DFT results

compound	symmetry	system	theory	remark	result
Al₄GaCu₇	#2	neutral aluminum vacancy (VAl) (next to 3 Al, 8 Cu and 1 Ga), cell size N_atoms = 24	HSE	doubtful	near-Fermi-level density of states (DOS, window half-width ≈ 0.4 eV) 0.195 states/eV per atom
AgRh₃Ba₈	#166	neutral barium vacancy (VBa) (next to 3 Rh), 24-atom host supercell, chemical potentials taken from the elemental phases	HSE	doubtful: it includes the strain energy of another functional's geometry	defect formation energy 2.7 eV